Calculated properties

Calculations on Ti$_3$FeAl$_3$Si$_2$ [P$\bar{6}$2m] with r²SCAN yield a Neel temperature of 101 K, a Weiss constant θ of 35 K and a total magnon bandwidth W$_{mag}$ of 104 meV. Calculations on Y2CoZn [P21/m] with r²SCAN yield a Neel temperature of 183 K, a mean-field critical temperature of 217 K, a Weiss constant θ of -126 K, a total magnon bandwidth W$_{mag}$ of 141 meV, a highest magnon speed of 65 km s⁻¹ and a minimum spin-wave velocity of 36 km s⁻¹. Calculations on MnCrO$_3$ [P$\bar{1}$] with r²SCAN yield a Neel temperature of 136 K, a mean-field critical temperature of 233 K, a Weiss constant θ of -207 K, a total magnon bandwidth W$_{mag}$ of 50 meV and a highest magnon speed of 12 km s⁻¹. Experiment gives MnCrO3 (ilmenite type, triclinic) a Curie-Weiss temperature of -380 K (fit above 130 K, Curie-Weiss fit). Calculations on Zr$_4$FeAl [P4/mcc] with r²SCAN yield a Neel temperature of 291 K, a mean-field critical temperature of 616 K, a Weiss constant θ of 556 K and a total magnon bandwidth W$_{mag}$ of 462 meV. Calculations on Na$_3$FeSe$_3$ [P2$_1$/c] with r²SCAN yield a Neel temperature of 30 K and a minimum spin-wave velocity of 2.5 km s⁻¹. With r²SCAN, we obtain for Zr$_2$Mn [P$\bar{3}$m1] a Neel temperature of 927 K, a mean-field critical temperature of 1090 K, a Weiss constant θ of -114 K, a total magnon bandwidth W$_{mag}$ of 195 meV and a highest magnon speed of 61 km s⁻¹. With r²SCAN, we obtain for LaMnInSe$_3$ [Cmcm] a Neel temperature of 44 K and a minimum spin-wave velocity of 1.4 km s⁻¹. Calculations on MnPtS4 [C2/m] with r²SCAN yield a Neel temperature of 108 K, a mean-field critical temperature of 181 K, a Weiss constant θ of -10 K, a total magnon bandwidth W$_{mag}$ of 53 meV and a minimum spin-wave velocity of 3.1 km s⁻¹.